Computed values

Calculations on a Zn atom (bonded to 4 O; to 3 O without the defect; 2.57 Å from the defect) at interstitial H (charge -1; as a hydroxyl; nearest metals Zn at 2.4 Å, Zn at 2.6 Å, Zn at 2.6 Å, Zn at 2.6 Å and Zn at 2.7 Å) in amorphous GaZnO_x (Ga/Zn = 1/2) with HSE06 on r2SCAN geometries (remark: such values missed their lab check; a learned potential made the glass; metals trap two of the electrons, and in HSE06 such forms are almost never as stable as charge +1; includes a lasting rearrangement of the glass) yield a C_Q (e²qQ/h) of ⁶⁷Zn of -30.6 MHz.